According to PBEsol, a neutral P-site vacancy (VP) (site 3 of 4) in InAl₂BP₄ (Cm) (32-atom supercell) (remark: doubtful) has a total spin moment m_s of the cell of 0.973 Bohr magnetons.
At the r2SCAN level, a neutral Gd-site vacancy (VGd) in Gd₂Si₂O₇ (C2/m) (33-atom supercell) (remark: doubtful: the cell isn't fully relaxed) shows a total spin moment m_s of the cell of 36 Bohr magnetons and a max. atomic spin moment m_s of 6.911 Bohr magnetons.
According to PBEsol, Ga-site Cd (CdGa) (site 2 of 2) in hexagonal Ga₂S₃ (P6₁) (1-in-12 replacement) has a total spin moment m_s of the cell of 1 Bohr magnetons and a max. atomic spin moment m_s of 0.335 Bohr magnetons.
According to PBEsol, a neutral As-site vacancy (VAs) (site 3 of 5) in ordered Ga₀.₄Al₀.₆As (Cm) (30-atom supercell) (remark: doubtful) has a total spin moment m_s of the cell of 0.256 Bohr magnetons and a max. atomic spin moment m_s of 0.027 Bohr magnetons.
At the PBEsol level, Ag-site Co (CoAg) in rock-salt AgCl (1-in-16 replacement) shows a total spin moment m_s of the cell of 2.074 Bohr magnetons and a max. atomic spin moment m_s of 1.930 Bohr magnetons.
According to r2SCAN, N-site C (CN) (next to 3 Zr) in Zr₃Si₃N₈ (R3) (1-in-16 replacement) has a total spin moment m_s of the cell of 0.999 Bohr magnetons and a max. atomic spin moment m_s of 0.205 Bohr magnetons.
According to BLYP, a neutral Si vacancy (site 2 of 2) in Hf3Si3N8 (C2) (28-atom cell) (remark: doubtful: the moment doesn't fit the electron count, so bands are partly filled on this k-mesh) has a total spin moment m_s of the cell of 1.852 Bohr magnetons and a max. atomic spin moment m_s of 0.372 Bohr magnetons.
According to TM, Nb-site Hf (HfNb) in tetragonal perovskite KNbO₃ (1-in-6 replacement) (remark: doubtful: the moment doesn't fit the electron count, so bands are partly filled on this k-mesh) has a total spin moment m_s of the cell of 0.541 Bohr magnetons and a max. atomic spin moment m_s of 0.046 Bohr magnetons.
According to rev-vdW-DF2, a neutral Zr self-interstitial (Zrᵢ) in ZrVAt₆ (P3̄1m) (24-atom supercell) (remark: doubtful: the moment doesn't fit the electron count, so bands are partly filled on this k-mesh) has a total spin moment m_s of the cell of 9.995 Bohr magnetons and a max. atomic spin moment m_s of 2.381 Bohr magnetons.
According to PBEsol, a neutral H-site vacancy (VH) in YC₃O₆H₃ (R3m) (26-atom supercell) has a total spin moment m_s of the cell of 1 Bohr magnetons and a max. atomic spin moment m_s of 0.218 Bohr magnetons.
According to PBEsol, a neutral Na self-interstitial (Naᵢ) in Na₂ThF₆ (P3̄1m) (27-atom supercell) (remark: doubtful) has a total spin moment m_s of the cell of 0.481 Bohr magnetons and a max. atomic spin moment m_s of 0.121 Bohr magnetons.
At the HSE06 level, Se-site S (SSe) in SrFe₂OSe₂ (Pmmn) (1-in-8 replacement) (remark: not the ground state) shows a total spin moment m_s of the cell of 32 Bohr magnetons and a max. atomic spin moment m_s of 3.658 Bohr magnetons.